{"compound": "Co₂NiSi", "space_group": "F4̄3m, #216", "method": "DFT (r2SCAN)", "density [g/cm3]": 7.89, "formation energy ΔE_cp relative to the most competing phases [meV/atom]": 95, "energy of cohesion [eV/atom]": 4.92, "DOS(E_F) [per eV per atom]": 0.43}
{"compound": "TlCu₆Pd₂₅S₁₄", "space_group": "Pm, #6", "method": "DFT (r2SCAN)", "density [g/cm3]": 8.51, "formation energy ΔE_cp relative to the most competing phases [meV/atom]": 33, "energy of cohesion [eV/atom]": 3.99, "DOS(E_F) [per eV per atom]": 0.33}
{"compound": "Co₃Si₅", "space_group": "R3̄m, #166", "method": "DFT (r2SCAN)", "density [g/cm3]": 5.52, "formation energy ΔE_cp relative to the most competing phases [meV/atom]": 12, "energy of cohesion [eV/atom]": 5.10, "DOS(E_F) [per eV per atom]": 0.19}
{"compound": "Al2WO6", "space_group": "P-31m", "method": "r2SCAN+U", "density [g/cm3]": 6.62}
{"compound": "GaAl₂Sb₃", "space_group": "Cc, #9", "method": "r2SCAN+rVV10", "density [g/cm3]": 4.67, "formation energy ΔE_cp relative to the most competing phases [meV/atom]": 3, "energy of cohesion [eV/atom]": 3.36}
{"compound": "RbY₇Te₂₀", "space_group": "C2/c, #15", "method": "r2SCAN+rVV10", "density [g/cm3]": 6.10, "formation energy ΔE_cp relative to the most competing phases [meV/atom]": 20, "energy of cohesion [eV/atom]": 4.05}
{"compound": "Ag₂BeGeSe₄", "space_group": "I4̄, #82", "method": "DFT (r2SCAN)", "density [g/cm3]": 5.53, "formation energy ΔE_cp relative to the most competing phases [meV/atom]": 7, "energy of cohesion [eV/atom]": 3.35}
{"compound": "InGa₆TcSi₈O₂₈", "space_group": "P1, #1", "method": "DFT (r2SCAN)", "density [g/cm3]": 4.38, "energy of cohesion [eV/atom]": 5.72}